Crystal, Symmetry, Case, Theory, Result
cubic PtLi2Ge, "F-43m, No. 216", pair: Ge Pt, a learned potential, energy change ΔE for the most favourable interchange of two atoms with a machine-learned force field 1.36 eV; MLIP energy difference (most favourable other ordered configuration in a small cell minus this one) 36 meV per atom
rhombohedral AlNa2RbH6, "R3m, No. 160", pair: Na Rb, a learned potential, energy change ΔE for the most favourable interchange of two atoms with a machine-learned force field -0.15 eV; MLIP energy difference (most favourable other ordered configuration in a small cell minus this one) -17 meV per atom
NiAs-type TiSb, -, -, a learned potential, energy change ΔE for the most favourable interchange of two atoms with a machine-learned force field 6.11 eV
CaRhGeH, P4/nmm, pair: Ge Rh, a learned potential, energy change ΔE for the most favourable interchange of two atoms with a machine-learned force field 3.20 eV; MLIP energy difference (most favourable other ordered configuration in a small cell minus this one) 275 meV per atom
cubic InNbTi2, "Fm-3m, No. 225", pair: Nb Ti, a learned potential, energy change ΔE for the most favourable interchange of two atoms with a machine-learned force field 0.50 eV; MLIP energy difference (most favourable other ordered configuration in a small cell minus this one) 155 meV per atom
trigonal Ga2ZnPdLi2, "P-3m1, No. 164", pair: Ga Zn, a learned potential, energy change ΔE for the most favourable interchange of two atoms with a machine-learned force field 0.13 eV; MLIP energy difference (most favourable other ordered configuration in a small cell minus this one) 7 meV per atom
orthorhombic IrRhCa, "Imma, No. 74", pair: Ir Rh, a learned potential, energy change ΔE for the most favourable interchange of two atoms with a machine-learned force field 0.03 eV; MLIP energy difference (most favourable other ordered configuration in a small cell minus this one) 0.0 meV per atom